First-principles data

pristine α-Al2O3(0001), ordered monolayer of the thiol C8H18S (R-SH → RS* + H*, R = octyl, H* on a surface anion) / BEEF-vdW on rev-vdW-DF2 geometries (remark: this kind of calculation missed its lab check) / SAM packing density with the lowest energy per adsorbate (2.56 vs 3.41 vs 5.11): 2.56 molecules/nm²
beta-Si3N4, Au_{Si} defect, net spin 1 μB at charge 0 and 0 μB at charge -1 / HISS (remark: the spin is unsure; such values missed their lab check) / luminescence band width at 0 K for capture of an electron by the defect with charge 0: 0.49 eV / PL band width W(0 K) for hole capture by the -1 state: 0.46 eV
gas-phase dissociation Ni(CO)3(py)⁺ → Ni(CO)2(py) + CO⁺, py: pyridine / ωB97M-V//ωB97X-D3(BJ) (remark: not checked against measurements; the double hybrid and the other functionals disagree) / dissociation energy (T = 0 K): 8.73 eV
amorphous InZnO_x (In/Zn = 1/2), O atom (bonded to 3 In and 1 Zn; 2.74 Å from the defect) at an O vacancy (charge +2; the missing O was bonded to 3 In and 2 Zn; nearest metals Zn at 2.2 Å, In at 2.4 Å, In at 2.4 Å, Zn at 2.4 Å and In at 2.6 Å) / r2SCAN (remark: such values missed their lab check; a learned potential made the glass) / electric quadrupole coupling constant C_Q of the O-17 nucleus: 1.55 MHz / quadrupolar asymmetry parameter η_Q: 0.52
4H-SiC (P63mc) with P on 6.25% of the C sites (3.0×10²¹ cm⁻³), periodic array of neutral dopants, site beside 4 Si (hexagonal), at the undoped r2SCAN lattice, site symmetry 3m / r2SCAN (remark: not checked against measurements; another form is close in energy, and other methods may prefer it) / average first-shell distance around phosphorus: 2.151 angstrom / P displacement from the substitutional site: 0.06 angstrom / ⟨d_NN⟩ of the replaced atom in the pure host: 1.886 angstrom / mean stress-free linear lattice strain: 1.253 % / lattice strain Δc/c₀ at zero stress: 1.397 % / lattice strain perpendicular to the c axis upon cell relaxation: 1.180 %
the intermediate in the aqueous cleavage of the Sn-N bond of Sn(OH)3-NHSn(OH)3 (a cluster model of the oxidised surface of a nitride of Sn) by HF with H3O⁺, 3 further explicit waters, etchant at 1 mol/L, its parts already together, a path on which the metal first binds the new group; at this point: with the bond whole and a new group other than water on the metal / B3LYP-D4/C-PCM / Sn–N_LG distance (LG: leaving group): 2.172 angstrom / interatomic distance between Sn and F in the new bond: 2.012 angstrom / ∠(new bond, bond to LG): 87 deg
third transition state in the aqueous cleavage of the Si-O bond of Si(NHSiH3)(OSiH3)(OH)-OSiH3 (a cluster model of silicon oxynitride) by HF, 3 further explicit waters, etchant at 1 mol/L, associative path; at this point: Si-O breaks / ωB97M-V/SMD//B3LYP-D4 / Wiberg bond index (WBI) for the Si-O bond to the departing group: 0.21 / central Si atomic charge (IAO): 1.89 e / q_IAO(leaving O): -0.86 e
the reaction CH2CO* → CH2C* + O* on Ni(111) / r2SCAN+rVV10//rev-vdW-DF2 (remark: the same calculation in rev-vdW-DF2 missed its lab check) / E_TS − E_IS, with the adsorbed reactant as initial state: 1.07 eV / apparent activation barrier, referenced to the gas-phase reactant: -0.58 eV
amorphous InGaO_x (In/Ga = 1/1), metal with the most spin at an O vacancy (charge +1) / r2SCAN (remark: not checked against measurements; a learned potential made the glass; this method's Ga and In couplings were 30 to 70% too small in two measured radicals; the isotropic part lacks core polarization; such forms are almost never the stable ones; some sites may ionize in a larger cell; some sites aren't minima in HSE06) / isotropic ⁶⁹Ga hyperfine coupling (mean over 14 sites where that is Ga): 1725 MHz / isotropic ⁶⁹Ga hyperfine coupling (lowest of 14 sites where that is Ga): 728 MHz / isotropic ⁶⁹Ga hyperfine coupling (highest of 14 sites where that is Ga): 3431 MHz / scatter (1σ) of the isotropic ⁶⁹Ga hyperfine coupling (over 14 sites where that is Ga): 764 MHz / isotropic ⁶⁹Ga hyperfine coupling (mean over the 11 sites where it's bonded to 3 O): 1827 MHz / isotropic ⁶⁹Ga hyperfine coupling (mean over the 3 sites where it's bonded to 4 O): 1353 MHz
methylated amorphous SiO2 (a model of SiOCH), with 2.8 Si-CH3 and 1.4 OH per nm², triethylaluminium adsorbed on a full inhibitor layer of (dimethylamino)trimethylsilane (bound by SiMe3(NMe2) + H* → SiC3H9* + C2H7N; 0.7 per nm²), 1.45 nm² cell, gas at 10 Pa / transition-state theory on rev-vdW-DF2//r2SCAN+rVV10 (remark: not checked against measurements; one patch of a glass that a learned potential made; the slab may have a lower form; with estimated vibrations) / common logarithm of the fraction of sites occupied by the intact molecule at equilibrium at 250 °C, disregarding reactions: -9.2
amorphous InZnO_x (In/Zn = 5/1), O atom (bonded to 4 In; to 3 In without the defect; 3.67 Å from the defect) at interstitial H (charge +1; as a hydroxyl; nearest metals Zn at 2.6 Å, In at 2.7 Å, Zn at 2.8 Å, In at 2.9 Å and In at 3.2 Å) / HSE06 on r2SCAN geometries (remark: such values missed their lab check; a learned potential made the glass) / electric quadrupole coupling constant C_Q of the O-17 nucleus: 4.15 MHz
MoHF + H⁻ channel of DEA to gaseous MoH2F / ωB97M-V//ωB97X-D3(BJ) (remark: not checked against measurements) / minimum energy thermochemically required for the reaction at 0 K: 1.82 eV
oxygen vacancy (V_O) close to the interface between amorphous Al2O3 and amorphous In3GaZn2O8, 5.2 Å into the amorphous Al2O3 from interface 1 / HISS (remark: one site in one model; shallow levels aren't counted; a nearby site is lower; a lower state of another sort isn't counted; a lower structure may be missing) / most stable charge state over the full E_F range of the a-In3GaZn2O8 bandgap: 2 e
Cu2Sc (No. 139) / r2SCAN (remark: not checked against measurements) / product of bulk resistivity and electron mean free path for current along a, with constant mean free path: 13.2 ×10⁻¹⁶ Ω m² / product of bulk resistivity and electron mean free path for current along c, with constant mean free path: 15.9 ×10⁻¹⁶ Ω m² / (ρ₀λ)_avg, average over transport directions, constant mean free path: 14.0 ×10⁻¹⁶ Ω m²
the gas-phase dissociation ZrMeCl⁻ → ZrCl + CH3⁻ / ωB97M-V//ωB97X-D3(BJ) (remark: not checked against measurements; a ground state's spin is unsure) / dissociation energy (T = 0 K): 4.17 eV
SiF3I adsorbed on Si-terminated TaSi2(10-12) / r2SCAN+rVV10//rev-vdW-DF2 (remark: the same calculation in rev-vdW-DF2 missed its lab check on binding energies) / harmonic Gibbs free energy of adsorption at 10 Pa and 200 °C: 0.86 eV / harmonic Gibbs free energy of adsorption at 10 Pa and 300 °C: 1.10 eV / harmonic Gibbs free energy of adsorption at 10 Pa and 400 °C: 1.33 eV
baddeleyite-type HfO2, Ta_{i} defect, charge 0, spin 1/2, about C1 symmetry, nucleus: O with 4 Hf at 2.13 to 2.31 Å and 1 Ta at 2.19 Å, 2.19 Å from the atom with the most spin / r2SCAN on HSE06 geometries (remark: in a test radical the isotropic part was over 25% off the all-electron value) / ¹⁷O Fermi contact term: -20.0 MHz / anisotropic part b of the ¹⁷O hyperfine interaction (A∥ = a_iso + 2b): -1.42 MHz
wurtzite Ga0.75Sc0.25N with compensating vacancies on 2.08% of the cation sites and compensating vacancies on 2.08% of the N sites, stress-free, one quasi-random Ga35Sc12N47 cell, single domain / r2SCAN+rVV10 (remark: this method missed its lab check) / piezoelectric coefficient d33: 8.1 pm/V / piezoelectric coefficient d31: -3.1 pm/V / piezoelectric coefficient d15: -3.6 pm/V / piezoelectric strain coefficient d33,f of a laterally clamped film, along c: 5.53 pm/V
yttrium-doped Hf0.5Zr0.5O2 in the polar Pca2_1 phase, Y on 6.25% of cation sites with compensating V_O on 1.56% of O sites, (001) film at -2% biaxial strain, one quasi-random Hf15Zr15Y2O63 cell, uniform polarization reversal with the polar and spacer layers swapping roles / PBEsol (remark: not checked against measurements) / polarization switching barrier: 48.4 meV per formula unit / energy difference between the reversed and initial states at fixed dopant positions: 23.1 meV per formula unit / half the switched polarization along c: 54.4 μC/cm²
HCOOH on pristine cubic (bixbyite) Y2O3(111), coverage 0.52 per nm², reacted: split into CHO2 (on Y) and H (on O), 1 O-H bond opened / rev-vdW-DF2//r2SCAN+rVV10 (remark: other products may be lower) / E_ads for reactive adsorption from the gas phase (negative if exothermic): -3.14 eV
a-InGaZnO4 obtained at a quenching rate of 3 K ps⁻¹, O atom (of a hydroxyl; neighbours Zn at 1.99 Å (which has 4 O), In at 2.32 Å (6 O); H at 0.962 Å; 0.96 Å from the defect) at interstitial H (charge -1; as a hydroxyl; nearest metals Zn at 2.5 Å, Ga at 2.7 Å, Ga at 2.8 Å, Zn at 2.8 Å and In at 2.9 Å) / LAK ΔSCF on r2SCAN geometries (remark: a learned potential made the glass; metals trap two of the electrons, and in HSE06 such forms are almost never as stable as charge +1; without the cell's charged background, about 0.2 eV higher per unit of positive charge) / oxygen 1s core-level binding energy minus its mean value in the film without defects: 0.38 eV
Mo(NMe2)4 adsorbed on W(110), with half a layer of O in threefold hollows (2×1), coverage 0.88 per nm², intact / r2SCAN+rVV10 / sum of the net atomic Bader charges over the adsorbate: 0.41 e / adsorbate-induced work function change: -1.88 eV / absolute value of the Hirshfeld magnetic moment on the adsorbate: 0.87 μB
amorphous In-Ga-Zn oxide (In:Ga:Zn = 1:1:2), O atom (bonded to 1 In, 1 Ga and 2 Zn; to 1 In, 1 Ga and 1 Zn without the defect; 3.31 Å from the defect) at an O vacancy (charge 0; the missing O was bonded to 2 Ga and 1 Zn; nearest metals Ga at 1.6 Å, Ga at 1.6 Å, Zn at 2.4 Å, Zn at 3.2 Å and Zn at 3.6 Å) / HSE06 on r2SCAN geometries (remark: such values missed their lab check; a learned potential made the glass) / electric quadrupole coupling constant C_Q of the O-17 nucleus: 3.73 MHz
the reaction Mo(N(CH3)2)4* + O* → Mo(CH3NCH2)(N(CH3)2)3* + OH* on Mo(110) precovered with 9.1 O per nm², 1.75 nm² cell / r2SCAN+rVV10//rev-vdW-DF2 (remark: the same calculation in rev-vdW-DF2 missed its lab check on clean surfaces' barriers) / activation energy relative to the separately adsorbed reactants: 1.24 eV